First-principles data

Crystal, Space group, Method, ΔHf [eV per atom]
CrPd2Cu, P4/mmm, r2SCAN, -0.14